## defect chalcopyrite HgGa2S4 (space group I-4)
DFT-r2SCAN results
cohesion energy: 3.24 eV atom⁻¹

## α-CaB4O7
DFT-r2SCAN results
cohesion energy: 6.66 eV atom⁻¹

## spinel Cr2CdO4
r2SCAN+rVV10 results
cohesion energy: 5.06 eV atom⁻¹

## TiCu2Rb2S4 (space group No. 132)
r2SCAN+rVV10 results
cohesion energy: 4.26 eV atom⁻¹

## monoclinic WO2, based on the r2SCAN crystal structure
RPA results
cohesion energy: 6.44 eV atom⁻¹
lab value: cohesive energy = 6.6854 eV per atom (monoclinic, 0 K)

## AgHf (space group No. 129)
r2SCAN+rVV10 results
cohesion energy: 5.05 eV atom⁻¹

## monoclinic KClO3
r2SCAN+rVV10 results
cohesion energy: 3.03 eV atom⁻¹

## hcp Tc (space group P63/mmc)
DFT-r2SCAN results
cohesion energy: 6.25 eV atom⁻¹
lab value: cohesive energy = 678 kJ/mol, or 7.03 eV per atom (sublimation enthalpy)

## wurtzite AlN (space group P63mc)
r2SCAN+rVV10 results
cohesion energy: 5.95 eV atom⁻¹
lab value: cohesive energy = 5.76 eV per atom (heats of formation)

## orthorhombic CaH2
r2SCAN+rVV10 results
cohesion energy: 2.99 eV atom⁻¹
lab value: cohesive energy = 2.75 eV per atom

## NaCl-type SrS
DFT-r2SCAN results
cohesion energy: 4.83 eV atom⁻¹
lab value: cohesive energy = 910 kJ/mol (heats of formation)

## Na2Zn3Se4O12 (space group No. 15)
DFT-r2SCAN results
cohesion energy: 3.71 eV atom⁻¹

## Mg3Al2Si3O12 (space group Ia-3d)
r2SCAN+rVV10 results
cohesion energy: 6.25 eV atom⁻¹

## rock-salt CoO (space group No. 225)
DFT-r2SCAN results
cohesion energy: 4.84 eV atom⁻¹
lab value: cohesive energy = 911.8 kJ/mol (298.15 K, atomisation enthalpy at 298 K)

## zinc-blende InP (space group F-43m)
DFT-r2SCAN results
cohesion energy: 3.27 eV atom⁻¹
lab value: cohesive energy = 3.48 eV per atom

## Tl2Te (space group No. 15)
r2SCAN+rVV10 results
cohesion energy: 2.75 eV atom⁻¹
lab value: cohesive energy = 2.22 eV per atom (heats of formation)

## WB4 (space group No. 194)
DFT-r2SCAN results
cohesion energy: 6.77 eV atom⁻¹

## hexagonal ReB2 (space group P63/mmc)
DFT-r2SCAN results
cohesion energy: 7.03 eV atom⁻¹

## Y3Ga5O12 (space group Ia-3d)
r2SCAN+rVV10 results
cohesion energy: 6.00 eV atom⁻¹

## B2 PdSc, based on the r2SCAN crystal structure
RPA results
cohesion energy: 4.68 eV atom⁻¹

## TaCl5 (space group C2/m), on the r2SCAN+rVV10 structure
diffusion Monte Carlo results
cohesion energy: 3.97 eV atom⁻¹

## zinc-blende BP (space group F-43m)
DFT-r2SCAN results
cohesion energy: 5.26 eV atom⁻¹
lab value: cohesive energy = 5.2 eV per atom (zincblende)

## CsCl-type RhHf
r2SCAN+rVV10 results
cohesion energy: 7.13 eV atom⁻¹

## La3Si2 (space group No. 127)
r2SCAN+rVV10 results
cohesion energy: 5.18 eV atom⁻¹